Simulation summary

r²SCAN+rVV10 gives Sn₃Pb₂SeTe₄ (C2/m) (remark: doubtful: it includes the strain energy of another functional's geometry) a ΔE_mix vs. C2/m Pb₅SeTe₄ and C2/m Sn₅SeTe₄ of 4.166 meV atom⁻¹. GAM predicts that Sn₄PbSeTe₄ (Cm) (remark: doubtful: it relaxed to a cell whose proportions differ from the given one's by over 8%) has a ΔE_mix vs. C2/m Pb₅SeTe₄ and C2/m Sn₅SeTe₄ of -42.65 meV atom⁻¹.